Simulation summary

HSE06 ΔSCF on r2SCAN+rVV10 geometries gives a C atom (bonded to 2 H, O and C) of intact adsorbed BuOH on dehydrated amorphous SiO2 surface exposing strained silicon atoms and bearing 1.4 free OH groups per square nanometer (adsorbed at an areal density of 0.69/nm²) (remark: its lab check passed, but had no case like this; one small patch, and a learned potential made the glass; the surface is metastable, as it has a lower form) a core-level C 1s binding energy (from the vacuum level of the adsorbate-free surface, calibrated to one measured line) of 293.33 eV.